crystal & symmetry & system & functional & result \\
\hline
Ga2AsBi & R3m & (11-20) surface, 6.4 Å film & PBEsol & average distance from each atom to its closest neighbor 2.537 Å; film thickness (nucleus to nucleus) 5.033 Å; shortest interatomic distance 2.455 Å \\
α-cristobalite-like CO$_2$ & - & (100) surface plane, 8.2 Å thin film & PBE & average distance from each atom to its closest neighbor 1.314 Å; film thickness (nucleus to nucleus) 9.133 Å; shortest interatomic distance 1.190 Å \\
Hf$_3$Ge$_2$ & P4/mbm & (100) surface plane, 7.1 Å thin film & PBEsol & average distance from each atom to its closest neighbor 2.682 Å; film thickness (nucleus to nucleus) 5.654 Å; shortest interatomic distance 2.602 Å \\
B2 KCl & Pm$\bar{3}$m & (110) surface plane, 10.8 Å thin film & PBE & average distance from each atom to its closest neighbor 3.278 Å; film thickness (nucleus to nucleus) 8.149 Å; shortest interatomic distance 3.256 Å \\
wurtzite AlSb & - & (11$\bar{2}$0) surface plane, 10.9 Å thin film & PBEsol & average distance from each atom to its closest neighbor 2.651 Å; film thickness (nucleus to nucleus) 9.158 Å; shortest interatomic distance 2.623 Å \\
Zn$_3$Si$_2$GeN$_6$ & P31m & (10$\bar{1}$0) surface plane, 9.4 Å thin film & PBE & average distance from each atom to its closest neighbor 1.792 Å; film thickness (nucleus to nucleus) 8.348 Å; shortest interatomic distance 1.640 Å \\
MgPd & - & (110) film, approx. thickness 9 Å, Ca instead of the outermost Mg & PBE & average distance from each atom to its closest neighbor 2.752 Å; z$_{max}$ − z$_{min}$ of the atomic positions 7.883 Å; separation between a replacement atom and the closest atom in the rest of the thin film 2.855 Å \\
alpha-Fe & - & (110) surface plane, 5.9 Å thin film & PBEsol & average distance from each atom to its closest neighbor 2.412 Å; film thickness (nucleus to nucleus) 3.976 Å; shortest interatomic distance 2.412 Å \\
WMoGe$_2$Si$_2$ & Cmmm & (010) surface plane, 8.1 Å thin film & PBE & average distance from each atom to its closest neighbor 2.562 Å; film thickness (nucleus to nucleus) 7.234 Å; shortest interatomic distance 2.427 Å \\
GaAl2P3 & P3m1 & (11-20) surface, 5.8 Å film & PBE & average distance from each atom to its closest neighbor 2.355 Å; film thickness (nucleus to nucleus) 4.310 Å; shortest interatomic distance 2.333 Å \\
TiSnSSe$_3$ & Pm & sheet, 1-layer & PBE+D3(BJ) & average distance from each atom to its closest neighbor 2.540 Å; z$_{max}$ − z$_{min}$ of the atomic positions 3.180 Å; cell parameter a 3.564 Å; unit cell dimension b 6.520 Å \\
AuAg$_6$ & R$\bar{3}$ & (11$\bar{2}$0) surface plane, 7.6 Å thin film & PBEsol & average distance from each atom to its closest neighbor 2.767 Å; film thickness (nucleus to nucleus) 6.700 Å; shortest interatomic distance 2.718 Å \\